iridium oxide in P42/mnm, no. 136, Ti in solid solution, rich limits set by the pure elements or spontaneous vacancies, ignoring other compounds by optB86b-vdW on r²SCAN geometries (remark: the same calculation in r2SCAN missed its lab check; this route is in doubt) => Ir-rich equilibrium activation enthalpy of diffusion via V_Ir, with its most stable site as the zero of energy 7.53 eV, equilibrium E_a for Ir-vacancy-assisted diffusion from the ground-state site, O-rich 4.69 eV
iridium monosilicide in Pnma, no. 62, Os in solid solution, rich limits set by the pure elements or spontaneous vacancies, ignoring other compounds by PBEsol on r²SCAN geometries (remark: the same calculation in r2SCAN missed its lab check; this route is in doubt) => Ir-rich equilibrium activation enthalpy of diffusion via V_Ir, with its most stable site as the zero of energy 4.85 eV, equilibrium E_a for Ir-vacancy-assisted diffusion from the ground-state site, Si-rich 3.40 eV